Within B2GP-PLYP-D3(BJ)//ωB97X-D3(BJ), the gas-phase dissociative electron attachment e⁻ + Co(acac)(C2H4) → Co(acac)⁻ + C2H4 (acac: acetylacetonato) (remark: not checked against measurements; spin-contaminated) is found to have a minimum energy thermochemically required for the reaction at 0 K of 1.16 eV.

the gas-phase dissociative electron attachment e⁻ + Y(iPr-fmd)3 → Y(iPr-fmd)2 + iPr-fmd⁻ (iPr-fmd: N,N'-diisopropylformamidinato) was studied in ωB97M-V//ωB97X-D3(BJ) (remark: not checked against measurements), where its minimum energy thermochemically required for the reaction at 0 K equals 3.46 eV.

Within PBE0-D3(BJ)//ωB97X-D3(BJ), the gas-phase dissociative ionization e⁻ + Sc(NH2)(OEt)2 → Sc(OEt)2⁺ + NH2 + 2 e⁻ (remark: not checked against measurements) is found to have a minimum energy thermochemically required for the reaction at 0 K of 9.70 eV.

the gas-phase ion-pair formation e⁻ + WO2(NEt2)2 → WO(NEt2)2⁺ + O⁻ + e⁻ was studied in ωB97M-V//ωB97X-D3(BJ) (remark: not checked against measurements), where its minimum energy thermochemically required for the reaction at 0 K equals 11.81 eV.